{"formula": "BaIr", "sg": "R-3m", "xc": "BEEF-vdW", "heat of formation [eV atom⁻¹]": -0.25}
{"formula": "phosphorus pentoxide", "sg": "Fdd2", "expt.": "formation enthalpy -3096 kJ/mol for P4O10 (orthorhombic, 298 K)", "xc": "r2SCAN", "heat of formation [eV atom⁻¹]": -2.11}